DFT results

Task: estimate the r²SCAN result for trigonal B₃K₄N₃ (space group P321).
Answer: width of the transparency window above the lowest plasmon 2.50 eV, hyperbolic window width ΔE 0.21 eV, chroma 16, lightness L* 93, a* value -2 and b* 15